DFT results

| formula | space group | experiment | theory | compression modulus [GPa] |
|---|---|---|---|---|
| scandium iridium silicide (ScIrSi3) | I4mm | - | DFT-PBEsol | 139 |
| B1 CsBr | - | CsBr (cubic, Pm-3m): bulk modulus = 16 GPa (293 K, polycrystal average from single-crystal data) | PET-OMAD-S (machine-learned potential) | 12 |
| zinc-blende GaN | F-43m | GaN (hexagonal, P63mc): bulk modulus = 210 GPa (Voigt average of measured single-crystal stiffnesses) | DFT-PBEsol | 188 |
| wurtzite CdS | P63mc | bulk modulus = 60.7 GPa (greenockite, single crystal, 298 K, adiabatic, constant electric field) | DFT-PBE | 54 |